Simulation summary

crystal  space group  case  method  remark  result
PbTe (lead(II) telluride)  Fm-3m  decohesion between adjacent (111) planes, stepped cut, 4.62 × 8.00 Å cell  r2SCAN+rVV10 on r2SCAN geometries  not checked against measurements; may depend on the slab's thickness  relaxed W_sep (two-surface total, lowest-energy r2SCAN geometry found) 0.936 J/m^2
Pt (platinum)  Fm-3m  decohesion between adjacent (311) planes, stepped cut, 2.79 × 9.24 Å cell  r2SCAN  not checked against measurements; a lower, probably false magnetic state was set aside  relaxed W_sep (two-surface total, lowest-energy r2SCAN geometry found) 3.90 J/m^2
CoSi (cobalt monosilicide)  P213  decohesion between adjacent (100) planes, B20 type, cut across a 1.28 Å interlayer gap, Co–Si terminated on both halves  PBEsol on rescaled r2SCAN geometries  not checked against measurements; may be of another magnetic state  relaxed cleavage energy (sum over both faces, 1×1 cell) 4.61 J/m^2; ideal work of separation W_sep to create two unrelaxed surfaces 4.86 J/m^2; critical stress σ_c for rigid cleavage, estimated at the r²SCAN peak-stress opening 35.3 GPa
Y (yttrium)  P63/mmc  decohesion between adjacent (10-11) planes, cleaved between atomic layers spaced 2.32 Å apart  PBEsol on rescaled r2SCAN geometries  not checked against measurements  relaxed cleavage energy (sum over both faces, 1×1 cell) 2.19 J/m^2; ideal work of separation W_sep to create two unrelaxed surfaces 2.25 J/m^2; critical stress σ_c for rigid cleavage, estimated at the r²SCAN peak-stress opening 9.25 GPa
MoTe2  P63/mmc  cleavage on the (0001) plane, 2H polytype, cut between atomic planes 3.52 Å apart, with Te outermost on both sides  rev-vdW-DF2 on rescaled r2SCAN+rVV10 geometries  not checked against measurements  relaxed cleavage energy (sum over both faces, 1×1 cell) 0.336 J/m^2; ideal work of separation W_sep to create two unrelaxed surfaces 0.336 J/m^2; ideal cleavage strength (rigid separation, estimated at the r2SCAN+rVV10 peak-stress opening) 1.42 GPa
CuAl2 (copper dialuminide)  I4/mcm  decohesion between adjacent (100) planes, C16-type structure, one atomic plane shared out between the two cleavage faces, with Al outermost on both  RPBE on rescaled r2SCAN geometries  not checked against measurements  relaxed cleavage energy (sum over both faces, 1×1 cell) 2.36 J/m^2
GaAs  F-43m  cleavage on the (111) plane, with a stepped cut in a cell of 8.02 × 8.02 Å at 60°  PBEsol on rescaled r2SCAN geometries  not checked against measurements; may depend on the slab's thickness  relaxed W_sep (two-surface total, lowest-energy r2SCAN geometry found) 1.655 J/m^2
Cu (copper)  Fm-3m  cleavage along a (100) plane doped with Ir at Cu sites, 3.92 Ir atoms/nm² (1 per 4 primitive surface cells), charge-neutral supercell, cleaved between atomic layers 1.79 Å apart  r2SCAN  not checked against measurements  energy per unit cross-sectional area to cleave into two relaxed surfaces 3.86 J/m^2
HfS2  P-3m1  cleavage on the (10-10) plane, 1T polytype, with a stepped cut in a cell of 3.63 × 11.75 Å  rev-vdW-DF2 on rescaled r2SCAN+rVV10 geometries  not checked against measurements; may depend on the slab's thickness  relaxed work of separation (both faces together, for the lowest structure found in r2SCAN+rVV10) 1.464 J/m²
CuAu  P4/mmm  decohesion between adjacent (001) planes, L1_0 structure, cleaved between layers 1.79 Å apart into Cu- and Au-terminated surfaces  r2SCAN+rVV10 on r2SCAN geometries  not checked against measurements  relaxed cleavage energy (sum over both faces, 1×1 cell) 3.44 J/m^2; ideal work of separation W_sep to create two unrelaxed surfaces 3.49 J/m^2; critical stress σ_c for rigid cleavage, estimated at the r²SCAN peak-stress opening 20.9 GPa